Simulation summary

Within rev-vdW-DF2, SiH4(ads) → SiH3(ads) + H(ads) on Ru(0001) at a F precoverage of 11.8 nm⁻² (1.02 nm² cell) (remark: this method missed its lab check on clean surfaces' barriers; an adsorbed state may be short-lived; the barrier may be too high, as the path starts above the reactants' lowest state; the layer rearranges into a higher form than its reference, and a lower one may exist; a lower path, on which other bonds change too, may exist; the barrier may be too low, as DFT didn't follow the whole path) is found to have an ETS − E(separately adsorbed products) of 1.02 eV. IrH(PF3)4(ads) → Ir(PF3)4(ads) + H(ads) on Ir(111) at an O precoverage of 5.0 nm⁻² (1.61 nm² cell) was studied in rev-vdW-DF2 (remark: this method missed its lab check on clean surfaces' barriers; a pose with a barely broken bond is lower; an adsorbed state may be short-lived; the saddle is mainly another motion than the bond's breaking), where its ETS − E(separately adsorbed products) equals 0.37 eV. H2O2(ads) → OOH(ads) + H(ads) on Mo(110) at an O precoverage of 10.7 nm⁻² (1.12 nm² cell) was studied in optB88-vdW//rev-vdW-DF2 (remark: the same calculation in rev-vdW-DF2 missed its lab check on clean surfaces' barriers; the layer rearranges into a lower form than its reference; a bond is so stretched that an adsorbate may be little more than its pieces; a pose with a barely broken bond is lower; includes a transfer of charge that depends on the cell, and is probably overstated; an adsorbed state may be short-lived; the layer has a lower arrangement that the search missed; only an estimate, as no saddle converged), where its ETS − E(separately adsorbed products) equals 2.09 eV.